Simulation summary

Calculations on a (101)-oriented surface of InTe (No. 140) (5.4 Å film) with GGA-PBEsol yield an E<sub>vac</sub> − E<sub>VBM</sub> of 4.64 eV. Calculations on a (100)-oriented surface of Li<sub>3</sub>PS<sub>4</sub> (No. 121) (11.1 Å film) with PW91 yield an E<sub>vac</sub> − E<sub>VBM</sub> of 5.48 eV. Calculations on a (0001) slab of SiO<sub>2</sub> (about 7 Å thick, with Se for the outermost O) with HSE06@PBE yield an E<sub>vac</sub> − E<sub>VBM</sub> of 7.16 eV. Calculations on an atomically thin sheet of ordered Sb<sub>2</sub>Se<sub>1.5</sub>Te<sub>1.5</sub> (No. 8) (2 layers) with r2SCAN+rVV10 (remark: doubtful) yield an E<sub>vac</sub> − E<sub>VBM</sub> of 4.80 eV. Calculations on a substitutional Si dopant (SiC) in a sheet of C (1 in 32) with BLYP (remark: doubtful) yield an E<sub>vac</sub> − E<sub>VBM</sub> of 4.09 eV. With HSE06@PBE, we obtain for a (100) slab of ordered Sn<sub>0.5</sub>Si<sub>0.5</sub>O<sub>2</sub> (about 9 Å thick (on the ordered crystal's own axes)) an E<sub>vac</sub> − E<sub>VBM</sub> of 8.78 eV. With GGA-PBE, we obtain for a (001)-oriented surface of CaSrSi (No. 62) (18.0 Å film) an E<sub>vac</sub> − E<sub>VBM</sub> of 1.57 eV. As measured, CdS (phase not stated) has an ionisation energy of 6.7 eV (single crystal, (110) face, 1x1 surface). With r²SCAN, we obtain for a (110)-oriented surface of zinc-blende CdS (14.4 Å film) an E<sub>vac</sub> − E<sub>VBM</sub> of 6.24 eV. Calculations on a (11-20)-oriented surface of B<sub>2</sub>NP (No. 160) (5.8 Å film) with r²SCAN yield an E<sub>vac</sub> − E<sub>VBM</sub> of 5.55 eV. Calculations on a (001)-oriented surface of ordered Ge<sub>0.5</sub>Si<sub>0.5</sub>O<sub>2</sub> (No. 4) (21.1 Å film) with RPBE yield an E<sub>vac</sub> − E<sub>VBM</sub> of 7.91 eV. Calculations on a (110)-oriented surface of AgPS<sub>3</sub> (No. 12) (11.3 Å film) with HSE06@PBE yield an E<sub>vac</sub> − E<sub>VBM</sub> of 6.53 eV. With GGA-PBEsol, we obtain for a (100)-oriented surface of o-HfO<sub>2</sub> (No. 29) (7.8 Å film) an E<sub>vac</sub> − E<sub>VBM</sub> of 7.23 eV.